Calculated properties

When Ge₇Se₆Te in C2/m is calculated with LAK (remark: doubtful: it includes the strain energy of another functional's geometry), the formation energy from the elements is 0.04 eV atom⁻¹. We ran MS2 on Sn₅Si₃ in P4̄m2 (remark: doubtful: it includes the strain energy of another functional's geometry) and found that its formation energy from the elements is 0.16 eV atom⁻¹. We ran PET-OMat-S (machine-learned potential) on In₂Al₅P₃Bi₄ in R3m and found that its formation energy from the elements is -0.05 eV atom⁻¹. When Zr4Pt2NiPd in P1 (P1 order with 56% unlike pairs) is calculated with BEEF-vdW (remark: doubtful: it includes the strain energy of another functional's geometry), the formation energy from the elements is -0.78 eV atom⁻¹.